We ran revPBE on Li8SeS3 in Pm-3m (remark: doubtful: it includes the strain energy of another functional's geometry) and found that its alloy formation enthalpy from the Fm-3m parent compounds Li$_2$S and Li$_2$Se is 5.270 meV/atom.